F/Ir(111) with 5.2 F atoms nm⁻² adsorbed on the originally clean surface, lateral cell area of 0.76 nm² by r²SCAN+rVV10 (remark: this method missed its lab check on level shifts) => work function 7.14 eV, work function change relative to the unmodified surface 1.49 eV
an adlayer of Cp on Si-terminated HfSi(210) (axes b < c < a), 1.07 nm² cell by rev-vdW-DF2 => Φ(θ = 0.9 nm⁻²) 4.15 eV, average Bader charge per adsorbate at a coverage of 0.9 nm⁻² -0.52 e, Φ(θ = 1.9 nm⁻²) 4.03 eV, average Bader charge per adsorbate at a coverage of 1.9 nm⁻² -0.54 e, Φ(θ = 2.8 nm⁻²) 3.95 eV, average Bader charge per adsorbate at a coverage of 2.8 nm⁻² -0.56 e
H/Mo(110) with 21.5 H atoms nm⁻² adsorbed on the originally clean surface, lateral cell area of 0.84 nm² by rev-vdW-DF2//r²SCAN+rVV10 (remark: r2SCAN+rVV10 missed its lab check on level shifts) => work function 5.06 eV, work function change relative to the unmodified surface 0.29 eV
NO adlayer on the Si-terminated NiSi2 (111) facet, simulation cell of 1.15 nm² in the surface plane by rev-vdW-DF2 (remark: the surface itself rearranges; at best metastable in rev-vdW-DF2) => Φ(θ = 7.8 nm⁻²) 5.52 eV, average Bader charge per adsorbate at a coverage of 7.8 nm⁻² -2.17 e, Φ(θ = 8.7 nm⁻²) 5.85 eV, average Bader charge per adsorbate at a coverage of 8.7 nm⁻² -2.10 e
MoSi2 [I4/mmm], free-standing 0.78 nm thick (001) film, 6 atomic layers, both faces Si-terminated and cut 1.29 Å above the next Mo layer, with 9.7 Cl atoms/nm² adsorbed in an ordered layer on the top face by r2SCAN (remark: this method missed its lab check on elements' work functions) => electron work function W, mean of the top and bottom sides 4.87 eV
Cu [Fm-3m], free-standing 0.75 nm diameter [100] nanowire, 14 atoms per repeat by PBEsol on rescaled r²SCAN geometries (remark: this method missed its lab check on elements' work functions) => work function 4.20 eV
CH3O adlayer on the Si-terminated CoSi2 (111) facet, simulation cell of 1.12 nm² in the surface plane by rev-vdW-DF2 (remark: the surface itself rearranges; may be far too high, as forms that rebuild the surface were set aside) => Φ(θ = 11.7 nm⁻²) 2.77 eV, average Bader charge per adsorbate at a coverage of 11.7 nm⁻² -0.80 e, Φ(θ = 12.6 nm⁻²) 2.73 eV, average Bader charge per adsorbate at a coverage of 12.6 nm⁻² -0.79 e
AlCo [Pm-3m], freestanding 0.8-nm-thick (110)-oriented thin film, thickness: 4 atomic layers, adsorbate: N (ordered, top side only), coverage: 8.9 atoms/nm² by r²SCAN on rescaled PBEsol geometries (remark: this method missed its lab check on elements' work functions) => electron work function W, mean of the top and bottom sides 5.21 eV
single Ru atom on freestanding pristine monolayer 1H-NbS2, as adsorbed, periodic sheet model with 48 atoms by rev-vdW-DF2 => vacuum level on the atom's side minus Fermi level 5.93 eV
an adlayer of RuCp on Ru(0001), 1.59 nm² cell by rev-vdW-DF2 => Φ(θ = 2.5 nm⁻²) 3.96 eV, average Bader charge per adsorbate at a coverage of 2.5 nm⁻² 0.02 e, Φ(θ = 3.1 nm⁻²) 3.79 eV, average Bader charge per adsorbate at a coverage of 3.1 nm⁻² 0.00 e, Φ(θ = 3.8 nm⁻²) 3.66 eV, average Bader charge per adsorbate at a coverage of 3.8 nm⁻² -0.02 e
Pt [Fm-3m], freestanding 1.81-nm-thick (111)-oriented thin film, thickness of 8 atomic planes by r²SCAN on rescaled PBEsol geometries (remark: this method missed its lab check on elements' work functions) => work function 5.76 eV
SiF overlayer on Rh(111), simulation cell of 1.01 nm² in the surface plane by rev-vdW-DF2 => Φ(θ = 1.0 nm⁻²) 5.61 eV, average Bader charge per adsorbate at a coverage of 1.0 nm⁻² 0.81 e, Φ(θ = 4.0 nm⁻²) 5.87 eV, average Bader charge per adsorbate at a coverage of 4.0 nm⁻² 0.85 e, Φ(θ = 6.0 nm⁻²) 5.96 eV, average Bader charge per adsorbate at a coverage of 6.0 nm⁻² 0.85 e
NO adlayer on the Al/Ni-terminated NiAl(110) surface, simulation cell of 0.94 nm² in the surface plane by rev-vdW-DF2 (remark: the surface itself rearranges) => Φ(θ = 8.5 nm⁻²) 6.20 eV, average Bader charge per adsorbate at a coverage of 8.5 nm⁻² -1.53 e
bare TiN(100), full inhibitor layer of diethyl sulfide (bound by Et2S → C2H5S* + C2H5*), 1.78 nm² cell, 2.2 molecules per nm² by r²SCAN+rVV10 => work function 3.95 eV
W [Im-3m], freestanding 3.01-nm-thick (100)-oriented thin film, thickness of 19 atomic planes by r2SCAN (remark: this method missed its lab check on elements' work functions) => work function 4.07 eV
initially clean (100) surface of cubic TaN after 5.2 N per nm² were each replaced by 3 Cl, lateral cell area of 0.77 nm² by r²SCAN+rVV10 (remark: a rebuilt layer, which a real surface needn't reach; r2SCAN+rVV10's magnetism here may be an artefact; the slab may be too thin; the starting surface has a lower form) => work function 4.22 eV, work function change relative to the unmodified surface 1.09 eV
pseudomorphic Au on Zr(0001), 1 monolayer by r²SCAN+rVV10 (remark: the slab's magnetism may be an artefact) => work function 3.70 eV, d_min between first-ML atoms and substrate Zr 2.83 Å, magnitude of the Hirshfeld spin moment per top-layer atom 0.00 μ_B, d-band center (ε_d) of the topmost layer relative to E_F -4.47 eV
one molybdenum atom on a free-standing graphene sheet with a single carbon vacancy, as adsorbed, periodic sheet model with 71 atoms by r²SCAN+rVV10 => vacuum level on the atom's side minus Fermi level 3.61 eV
RuSi [Pm-3m], free-standing [100] nanowire (d = 0.57 nm), modeled as a periodic Ru3Si3 cell of 6 atoms by r2SCAN (remark: this method missed its lab check on elements' work functions) => work function 4.12 eV
one Cr atom on free-standing graphene with a six-atom hole (one ring) whose 6 rim atoms each carry one H, where it lands, in a periodic sheet of 72 atoms by r²SCAN+rVV10 => vacuum level on the atom's side minus Fermi level 4.01 eV
Mo/N-terminated (001) surface of β-phase Mo2N with a layer of adsorbed C atoms, simulation cell of 1.08 nm² in the surface plane by rev-vdW-DF2 (remark: the surface itself rearranges) => Φ(θ = 6.5 nm⁻²) 4.65 eV, average Bader charge per adsorbate at a coverage of 6.5 nm⁻² -1.19 e, Φ(θ = 7.4 nm⁻²) 4.84 eV, average Bader charge per adsorbate at a coverage of 7.4 nm⁻² -1.05 e
CuAl2 [I4/mcm], free-standing 0.57 nm thick (110) film, 5 atomic layers, both faces Al-terminated and cut 1.35 Å above the next Al layer, with 4.9 O atoms/nm² adsorbed in an ordered layer on the top face by PBEsol on rescaled r²SCAN geometries (remark: this method missed its lab check on elements' work functions) => electron work function W, mean of the top and bottom sides 4.94 eV
Al [Fm-3m], free-standing 2.99 nm thick (111) film, 13 atomic layers by r2SCAN (remark: this method missed its lab check on elements' work functions) => work function 4.08 eV
an adlayer of atomic F on Si-terminated PtSi(011) (axes b < a < c), 1.58 nm² cell by rev-vdW-DF2 (remark: the surface itself rearranges; at best metastable in rev-vdW-DF2; may be far too high, as forms that rebuild the surface were set aside) => Φ(θ = 11.4 nm⁻²) 6.82 eV, average Bader charge per adsorbate at a coverage of 11.4 nm⁻² -0.81 e
pseudomorphic Ti overlayer on Re(0001), 2-monolayer film by r²SCAN+rVV10 => work function 4.34 eV, d_min between first-ML atoms and substrate Re 2.69 Å, magnitude of the Hirshfeld spin moment per top-layer atom 1.10 μ_B, d-band center (ε_d) of the topmost layer relative to E_F 1.33 eV
Br-covered RuAl(110) at a coverage of 16.0 Br atoms/nm², starting from the clean surface, lateral cell area of 1.00 nm² by rev-vdW-DF2//r²SCAN+rVV10 (remark: a rebuilt layer, which a real surface needn't reach; r2SCAN+rVV10 missed its lab check on level shifts; r2SCAN+rVV10's magnetism here may be an artefact) => work function 6.78 eV, work function change relative to the unmodified surface 1.85 eV
pseudomorphic Al/TiN(111) with 1.0 ML of O substituting for the next N layer, 3-monolayer film by r²SCAN+rVV10 (remark: an idealized termination) => work function 4.42 eV, d_min between first-ML atoms and substrate O 1.84 Å, QTAIM (Bader) charge per atom of the first layer 0.47 e, magnitude of the Hirshfeld spin moment per top-layer atom 0.00 μ_B